compound  symmetry  system  functional  remark  result
Fe3Sn2  R-3m  (0001)-plane biaxial strain: +1.5%  PBEsol+DMFT  -  long-time d-shell moment in the paramagnet (maximum over sites) 1.514 μB; max. instantaneous d moment 2.189 μB; quasiparticle mass enhancement 3.681
C2Nb3P2Sc  P3m1  +1% [1-100] uniaxial strain  PBEsol+DMFT  -  long-time d-shell moment in the paramagnet (maximum over sites) 0.083 μB; max. instantaneous d moment 1.685 μB; quasiparticle mass enhancement 1.064
O7V2Y2  Fd-3m  -  PBEsol+DMFT  -  long-time d-shell moment in the paramagnet (maximum over sites) 0.978 μB; max. instantaneous d moment 1.519 μB
CaTi2O4  Cmcm  -  PBEsol+DMFT  -  long-time d-shell moment in the paramagnet (maximum over sites) 0.227 μB; max. instantaneous d moment 1.334 μB; quasiparticle mass enhancement 1.447
Au4Cd3Mn  I4/mmm  -  PBEsol+DMFT  -  long-time d-shell moment in the paramagnet (maximum over sites) 3.753 μB; max. instantaneous d moment 3.840 μB
CuGeS3  P21/m  -  PBEsol+DMFT  -  long-time d-shell moment in the paramagnet (maximum over sites) 0.051 μB; max. instantaneous d moment 0.504 μB; quasiparticle mass enhancement 1.035
AgCa2Ni4P3  P-4m2  -  PBEsol+DMFT  -  long-time d-shell moment in the paramagnet (maximum over sites) 0.092 μB; max. instantaneous d moment 0.994 μB; quasiparticle mass enhancement 1.284
B4Cr2MgV  Pmmm  -  PBEsol+DMFT  -  long-time d-shell moment in the paramagnet (maximum over sites) 0.311 μB; max. instantaneous d moment 1.953 μB; quasiparticle mass enhancement 1.314
CoInNi2Sb  P-6m2  -0.75% [1-100] uniaxial strain  PBEsol+DMFT  -  long-time d-shell moment in the paramagnet (maximum over sites) 0.231 μB; max. instantaneous d moment 1.347 μB; quasiparticle mass enhancement 1.480
C40 TiSi2  P6222  at 4.5 GPa  PBEsol+DMFT  -  long-time d-shell moment in the paramagnet (maximum over sites) 0.082 μB; max. instantaneous d moment 1.639 μB; quasiparticle mass enhancement 1.092
MnFePb2  P4/mmm  -  PBEsol+DMFT  -  long-time d-shell moment in the paramagnet (maximum over sites) 3.545 μB; max. instantaneous d moment 3.668 μB
NbS  P-6m2  -1% biaxial strain in the (10-10) plane  PBEsol+DMFT  -  long-time d-shell moment in the paramagnet (maximum over sites) 0.105 μB; max. instantaneous d moment 1.716 μB; quasiparticle mass enhancement 1.113
Ge2NbZr  P-6m2  P = 5 GPa  PBEsol+DMFT  -  long-time d-shell moment in the paramagnet (maximum over sites) 0.121 μB; max. instantaneous d moment 1.745 μB; quasiparticle mass enhancement 1.074
rutile molybdenum dioxide  -  (110)-plane biaxial strain: -0.75%  PBEsol+DMFT  -  long-time d-shell moment in the paramagnet (maximum over sites) 2.114 μB; max. instantaneous d moment 2.477 μB
Co4AgRu5  P4/mmm  -2% uniaxial strain along [100]  PBEsol+DMFT  -  long-time d-shell moment in the paramagnet (maximum over sites) 0.435 μB; max. instantaneous d moment 1.585 μB; quasiparticle mass enhancement 1.544
GeMn3  P63/mmc  +0.8% [1-100] uniaxial strain  PBEsol+DMFT  -  long-time d-shell moment in the paramagnet (maximum over sites) 1.598 μB; max. instantaneous d moment 2.454 μB; quasiparticle mass enhancement 3.704
Co4CrGa3  Pmmm  -  PBEsol+DMFT  -  long-time d-shell moment in the paramagnet (maximum over sites) 2.784 μB; max. instantaneous d moment 3.215 μB
Al6MoO12  R-3  -  PBEsol+DMFT  -  long-time d-shell moment in the paramagnet (maximum over sites) 0.000 μB; max. instantaneous d moment 1.538 μB
Fe4AlSi3  P4/mmm  -  PBEsol+DMFT  -  long-time d-shell moment in the paramagnet (maximum over sites) 0.082 μB; max. instantaneous d moment 1.552 μB; quasiparticle mass enhancement 1.261
B20 manganese monosilicide  P213  (110)-plane biaxial strain: +0.5%  PBEsol+DMFT  -  long-time d-shell moment in the paramagnet (maximum over sites) 0.670 μB; max. instantaneous d moment 1.964 μB; quasiparticle mass enhancement 1.817
AlFe7  Fm-3m  lattice parameters set to Ni7Al values  PBEsol+DMFT  -  long-time d-shell moment in the paramagnet (maximum over sites) 1.036 μB; max. instantaneous d moment 2.029 μB; quasiparticle mass enhancement 2.521
MnRu6Ta  P4/mmm  -  PBEsol+DMFT  -  long-time d-shell moment in the paramagnet (maximum over sites) 1.722 μB; max. instantaneous d moment 2.693 μB; quasiparticle mass enhancement 1.718
K2CrSe2  Ibam  -  PBEsol+DMFT  not the ground state  long-time d-shell moment in the paramagnet (maximum over sites) 3.947 μB; max. instantaneous d moment 4.072 μB
GaNiZn2  P63/mmc  -  PBEsol+DMFT  -  long-time d-shell moment in the paramagnet (maximum over sites) 0.015 μB; max. instantaneous d moment 0.913 μB; quasiparticle mass enhancement 1.078